Q: What does r2SCAN give for HfTi2Bi in P4/mmm?
A: The ⟨V_Bader⟩(Hf) is 21.4 Å3, the ⟨V_Bader⟩(Ti) is 15.4 Å3 and the ⟨V_Bader⟩(Bi) is 28.8 Å3.

Task: estimate the r2SCAN result for CsK2Ho(PO4)2 in P-3m1.
Answer: ⟨V_Bader⟩(Cs) 32.5 Å3, ⟨V_Bader⟩(K) 18.9 Å3, ⟨V_Bader⟩(Ho) 12.9 Å3, ⟨V_Bader⟩(P) 2.8 Å3 and ⟨V_Bader⟩(O) 16.4 Å3

Task: estimate the r2SCAN result for PdNi2Se4 in Fd-3m.
Answer: ⟨V_Bader⟩(Ni) 10.7 Å3, ⟨V_Bader⟩(Pd) 21.3 Å3 and ⟨V_Bader⟩(Se) 22.1 Å3

Q: What does r2SCAN give for TaCoB4 in P6/mmm?
A: The ⟨V_Bader⟩(Ta) is 10.8 Å3, the ⟨V_Bader⟩(Co) is 8.4 Å3 and the ⟨V_Bader⟩(B) is 7.3 Å3.

Q: What does r2SCAN give for Hf3C2N in P-3m1?
A: The ⟨V_Bader⟩(Hf) is 11.0 Å3, the ⟨V_Bader⟩(C) is 13.7 Å3 and the ⟨V_Bader⟩(N) is 12.9 Å3.

Task: estimate the r2SCAN+rVV10 result for GaSi2Te6 in C2/c.
Answer: ⟨V_Bader⟩(Ga) 18.2 Å3, ⟨V_Bader⟩(Si) 16.0 Å3 and ⟨V_Bader⟩(Te) 40.4 Å3

Task: estimate the r2SCAN result for CrN in I4/m.
Answer: ⟨V_Bader⟩(Cr) 9.5 Å3 and ⟨V_Bader⟩(N) 14.2 Å3

Q: What does r2SCAN give for In2AgMg4Ba in R-3m?
A: The ⟨V_Bader⟩(Ba) is 32.4 Å3, the ⟨V_Bader⟩(Mg) is 10.5 Å3, the ⟨V_Bader⟩(Ag) is 37.8 Å3 and the ⟨V_Bader⟩(In) is 48.7 Å3.

Task: estimate the r2SCAN+rVV10 result for PtPbH2F8 in C2/m.
Answer: ⟨V_Bader⟩(Pb) 22.6 Å3, ⟨V_Bader⟩(Pt) 12.3 Å3, ⟨V_Bader⟩(H) 0.8 Å3 and ⟨V_Bader⟩(F) 14.2 Å3

Task: estimate the r2SCAN+rVV10 result for ThBaBr6 in Pmma.
Answer: ⟨V_Bader⟩(Ba) 26.3 Å3, ⟨V_Bader⟩(Th) 20.8 Å3 and ⟨V_Bader⟩(Br) 33.5 Å3

Q: What does r2SCAN+rVV10 give for Bi2Sc6Sb3Te in C2/m?
A: The ⟨V_Bader⟩(Sc) is 12.4 Å3, the ⟨V_Bader⟩(Bi) is 39.8 Å3, the ⟨V_Bader⟩(Sb) is 38.6 Å3 and the ⟨V_Bader⟩(Te) is 38.5 Å3.

Task: estimate the r2SCAN+rVV10 result for double perovskite CuBiCs2Cl6 in Fm-3m.
Answer: ⟨V_Bader⟩(Cs) 36.4 Å3, ⟨V_Bader⟩(Bi) 20.3 Å3, ⟨V_Bader⟩(Cu) 11.7 Å3 and ⟨V_Bader⟩(Cl) 29.5 Å3

Q: What does r2SCAN give for NbAs in Pnma?
A: The ⟨V_Bader⟩(Nb) is 14.8 Å3 and the ⟨V_Bader⟩(As) is 21.3 Å3.

Task: estimate the r2SCAN result for CaMg9Pt2 in I41/amd.
Answer: ⟨V_Bader⟩(Ca) 17.9 Å3, ⟨V_Bader⟩(Mg) 12.8 Å3 and ⟨V_Bader⟩(Pt) 59.2 Å3

Q: What does r2SCAN give for AlPt2Sc4 in R-3m?
A: The ⟨V_Bader⟩(Sc) is 11.8 Å3, the ⟨V_Bader⟩(Pt) is 36.1 Å3 and the ⟨V_Bader⟩(Al) is 19.4 Å3.

Task: estimate the r2SCAN result for ZrTiPd in I4mm.
Answer: ⟨V_Bader⟩(Zr) 18.8 Å3, ⟨V_Bader⟩(Ti) 12.8 Å3 and ⟨V_Bader⟩(Pd) 22.4 Å3

Q: What does r2SCAN+rVV10 give for Cs2Zn3Te4 in Ibam?
A: The ⟨V_Bader⟩(Cs) is 38.3 Å3, the ⟨V_Bader⟩(Zn) is 16.6 Å3 and the ⟨V_Bader⟩(Te) is 44.8 Å3.

Task: estimate the r2SCAN result for PtTi3O in I4/mcm.
Answer: ⟨V_Bader⟩(Ti) 10.1 Å3, ⟨V_Bader⟩(Pt) 28.1 Å3 and ⟨V_Bader⟩(O) 9.5 Å3

Q: What does r2SCAN give for ordered MgIn4.5Ga0.5 in P4/mmm?
A: The ⟨V_Bader⟩(Mg) is 8.6 Å3, the ⟨V_Bader⟩(In) is 28.0 Å3 and the ⟨V_Bader⟩(Ga) is 22.4 Å3.

Task: estimate the r2SCAN+rVV10 result for Bi3Zn2Sr2 in C2/m.
Answer: ⟨V_Bader⟩(Sr) 20.8 Å3, ⟨V_Bader⟩(Zn) 19.8 Å3 and ⟨V_Bader⟩(Bi) 43.5 Å3

Task: estimate the r2SCAN+rVV10 result for SnNp3Rb3S8 in R-3m.
Answer: ⟨V_Bader⟩(Rb) 28.4 Å3, ⟨V_Bader⟩(Np) 20.7 Å3, ⟨V_Bader⟩(Sn) 18.2 Å3 and ⟨V_Bader⟩(S) 32.7 Å3

Task: estimate the r2SCAN result for Sn2PdRuNb2 in I-42d.
Answer: ⟨V_Bader⟩(Nb) 16.1 Å3, ⟨V_Bader⟩(Ru) 21.4 Å3, ⟨V_Bader⟩(Pd) 21.5 Å3 and ⟨V_Bader⟩(Sn) 21.9 Å3

Task: estimate the r2SCAN result for Pr3Co4Sn13 in Pm-3n.
Answer: ⟨V_Bader⟩(Pr) 21.1 Å3, ⟨V_Bader⟩(Co) 15.3 Å3 and ⟨V_Bader⟩(Sn) 24.5 Å3

Q: What does r2SCAN give for Ta4Sr3O12F2 in R-3m?
A: The ⟨V_Bader⟩(Sr) is 16.2 Å3, the ⟨V_Bader⟩(Ta) is 9.0 Å3, the ⟨V_Bader⟩(O) is 14.5 Å3 and the ⟨V_Bader⟩(F) is 16.7 Å3.

Task: estimate the r2SCAN+rVV10 result for Ga2NiSe4 in P-3m1.
Answer: ⟨V_Bader⟩(Ni) 11.5 Å3, ⟨V_Bader⟩(Ga) 14.7 Å3 and ⟨V_Bader⟩(Se) 29.2 Å3

Task: estimate the r2SCAN result for IrCaO4 in P21.
Answer: ⟨V_Bader⟩(Ca) 11.8 Å3, ⟨V_Bader⟩(Ir) 10.7 Å3 and ⟨V_Bader⟩(O) 12.7 Å3

Task: estimate the r2SCAN+rVV10 result for C14H10CuN2O8 in P-1.
Answer: ⟨V_Bader⟩(N) 12.4 Å3, ⟨V_Bader⟩(H) 4.2 Å3, ⟨V_Bader⟩(Cu) 10.8 Å3, ⟨V_Bader⟩(C) 8.1 Å3 and ⟨V_Bader⟩(O) 15.5 Å3

Q: What does r2SCAN give for Mg4YBa3 in P4/mmm?
A: The ⟨V_Bader⟩(Ba) is 35.7 Å3, the ⟨V_Bader⟩(Y) is 27.5 Å3 and the ⟨V_Bader⟩(Mg) is 41.5 Å3.

Q: What does r2SCAN give for SnRu5Ta4 in P4/mmm?
A: The ⟨V_Bader⟩(Ta) is 13.4 Å3, the ⟨V_Bader⟩(Ru) is 17.9 Å3 and the ⟨V_Bader⟩(Sn) is 15.9 Å3.

Q: What does r2SCAN give for fergusonite TaLuO4 in C2/c?
A: The ⟨V_Bader⟩(Lu) is 11.3 Å3, the ⟨V_Bader⟩(Ta) is 9.5 Å3 and the ⟨V_Bader⟩(O) is 12.6 Å3.

Task: estimate the r2SCAN result for Ni5Ce in P6/mmm.
Answer: ⟨V_Bader⟩(Ce) 18.1 Å3 and ⟨V_Bader⟩(Ni) 12.4 Å3

Task: estimate the r2SCAN result for Ga4Ir2Sc in R-3m.
Answer: ⟨V_Bader⟩(Sc) 9.9 Å3, ⟨V_Bader⟩(Ir) 23.0 Å3 and ⟨V_Bader⟩(Ga) 14.1 Å3